Simulation summary

At the DFT (PBEsol) level, Cs3Bi3SeS5 in No. 8 shows a theoretical VBM–CBM gap of 1.10 eV.